Simulation summary

With r2SCAN+rVV10, we obtain for the (010) surface of BiIn2O3F3 (Pnma) a surface energy of 0.9 J/m².
With r2SCAN+rVV10, we obtain for Mg₂Cd₅Zn₂S₉(100) surface (C2) a surface energy of 0.7 J/m².
With r2SCAN+rVV10, we obtain for Pr₃RhTe₄(112̄3) surface (R3m) a surface energy of 0.7 J/m².
Calculations on ZrZn₃(0001) surface (P6₃/mmc) with r2SCAN meta-GGA yield a surface energy of 1.6 J/m².
With r2SCAN meta-GGA, we obtain for Cu₃TaSe₂S₂(110) surface (Cmm2) a surface energy of 0.5 J/m².
Calculations on the (221) surface of Nb6CuTe (Pm-3) with r2SCAN meta-GGA yield a surface energy of 1.9 J/m².
With r2SCAN+rVV10, we obtain for the (0001) surface of Nb4Sn2C3 (P-3m1) a surface energy of 0.5 J/m².
Calculations on Zr₂Fe₃Ni(001) surface (P1) with r2SCAN meta-GGA yield a surface energy of 2.2 J/m².
With r2SCAN+rVV10, we obtain for Sb₂TeSe₂(0001) surface (R3m) a surface energy of 0.2 J/m².
With r2SCAN meta-GGA, we obtain for Bi₁₃O₂₀(111) surface (P23) a surface energy of 0.4 J/m².
With r2SCAN+rVV10, we obtain for AcNbO₄(111̄) surface (P2/c) a surface energy of 0.8 J/m².
With r2SCAN meta-GGA, we obtain for Ca₂NiSi₃(0001) surface (P6/mmm) (non-spin-polarized) a surface energy of 1.3 J/m².
With r2SCAN+rVV10, we obtain for ZnGa₂Cl₄(301̄) surface (P2₁/c) (remark: perhaps lowered by a distortion) a surface energy of 0.2 J/m².
Calculations on the (100) surface of ThCoSi3 (I4mm) (no spin) with r2SCAN meta-GGA yield a surface energy of 1.4 J/m².
With r2SCAN meta-GGA, we obtain for Sr₁₆Bi₈Sc₇RhO₄₈(100) surface (P1̄) (remark: may be polar) a surface energy of 1.2 J/m².
With r2SCAN+rVV10, we obtain for Cs₂GeCl₄(021) surface (P2₁2₁2) a surface energy of 0.2 J/m².